Calculated properties

compound	space group	theory	volume [Å³/atom]
BaAl$_{2}$S$_{4}$ (barium thioaluminate)	P4/nbm, No. 125	DFT-HSE06	26
Y2ScN3	P-3m1	DFT-PBEsol	13
CoNiAl$_{12}$	P-1, No. 2	MEAM (force field)	15
Pb4MgS5	I4	DFT-PBEsol	24